Computed values

NH_ads → H_ads + N_ads on tetragonal-phase MoSi2(112), Si-terminated by RPBE//rev-vdW-DF2 (remark: not checked against measurements; the surface itself rearranges) -> energy of reaction with all species adsorbed separately -0.07 eV